wurtzite AlN with Ca on 8.33% of the cation sites and Hf on 8.33% of the cation sites, (0001) film at +3% biaxial strain, one quasi-random Al40Ca4Hf4N48 cell, uniform polarization reversal through the layered hexagonal structure / PBEsol (remark: the same calculation in r2SCAN+rVV10 missed its lab check; real films switch at far lower fields) / intrinsic coercive field from max. dE/dP along the path, forward switching 15.8 MV/cm / intrinsic coercive field from max. dE/dP along the path, backward switching 15.2 MV/cm
isolated P adatom on Mg(0001) / transition-state theory on r2SCAN+rVV10 (remark: this method missed its lab check on barriers) / rate constant k_hop(25 °C) per path, easiest direction 1.3e+09 s⁻¹ / rate constant k_hop(100 °C) per path, easiest direction 7.1e+09 s⁻¹ / rate constant k_hop(250 °C) per path, easiest direction 4.8e+10 s⁻¹ / rate constant k_hop(400 °C) per path, easiest direction 1.4e+11 s⁻¹
GaSb in F-43m, under uniaxial tension along [210], all other stress components relaxed / r2SCAN / transverse strain ε⊥ orthogonal to [001] and the load under an applied tensile strain of 15% -0.7 % / transverse strain ε⊥ orthogonal to [001] and the load under an applied tensile strain of 17.5% -0.7 % / transverse strain ε⊥ orthogonal to [001] and the load under an applied tensile strain of 20% -0.5 % / transverse strain ε⊥ orthogonal to [001] and the load under an applied tensile strain of 22.5% -0.2 % / transverse strain ε⊥ orthogonal to [001] and the load under an applied tensile strain of 25% -0.1 % / transverse strain ε⊥ orthogonal to [001] and the load under an applied tensile strain of 27.5% 0.0 %
hexagonal La2O3 in P-3m1, Hf_La–Hf_La complex, lowest-energy structure taken separately for each charge / HSE06 (remark: depends on the cell's size; not checked against measurements) / V_rel (q = +2, EF = VBM) -4.1 Å3 / relaxation volume of the defect with charge +2, electron chemical potential at the CBM -2.4 Å3 / slope of defect formation energy vs. (001) biaxial tensile strain, charge state +2, Fermi level at VBM 264 meV/% / strain derivative of the defect formation energy for uniaxial stress along [100] (tensile strain positive), charge state +2, EF at the VBM, minimum over defect orientations 33 meV/% / upper limit over orientations of the formation energy vs. tensile strain slope, uniaxial stress along [100], charge +2, Fermi energy at the valence band edge 58 meV/%
As2Se3 in the amorphous state, reaction As-Se + H2 → As-H + H-Se of one molecule with one As-Se bond, at one 2.46 Å bond picked as typical, with the attacked As bonded to 3 Se, and the leaving Se to 1 Se and 1 As at an angle of 108° to the bond / PBE0-D3(BJ) on r2SCAN+rVV10 geometries (remark: a learned potential made the glass) / calculated zone-centre energy gap of the cell prior to the molecule's arrival 2.72 eV / calculated Γ-point band gap of the supercell in the pre-reaction complex 2.70 eV / calculated Eg (Γ point, TS) 2.36 eV / calculated Γ-point electronic gap of the cell in the reaction's final state 2.69 eV
Ni2Si in Pnma, V migration by the vacancy mechanism, on Ni's site, paired with a vacancy of Ni, axes b < a < c / optB86b-vdW on r2SCAN geometries (remark: not checked against measurements; activation energies built on it missed their lab check) / Em along [010] 1.59 eV / upper limit on the migration energy for diffusion in all three dimensions 1.92 eV / highest transition-state energy among the impurity hops, referenced to the ground-state impurity–vacancy complex 1.30 eV
ordered Mg0.5Zn0.5O in Pmc21, Ir_Mg defect, ordered alloy, at the chemical-potential limit that minimizes the defect formation energy, μ_Ir = 0 eV and μ_Mg = -4.52 eV referenced to the elements / r2SCAN with HSE06 band edges (remark: the host itself is unstable; the chemical potentials are unsure; an unsure finite-size correction; not checked against measurements) / ΔEf(q = +3) with the Fermi energy at the VBM -1.78 eV
P-4m2 Si3Ge with 2.5×10²⁰ Te atoms/cm³ occupying 0.694% of the Si positions, ordered-alloy crystal, periodically repeated neutral dopant, C2v site next to 2 Si and 2 Ge, fixed undoped r2SCAN cell, no spin–orbit coupling / LAK on r2SCAN geometries (remark: not checked against measurements; another form is close in energy, and other methods may prefer it; its carriers are neither clearly free nor bound) / doped-to-undoped conduction band velocity ratio at the filling level for one electron per dopant, corrected for supercell band folding 0.94 / unfolded conduction band (CB) weight at the Fermi level for an electron density equal to the dopant density 74 % / Te character of the conduction band at the Fermi level corresponding to one electron per dopant 5.9 % / replaced-atom character of the undoped conduction band at the energy corresponding to a filling of one electron per dopant 0.5 %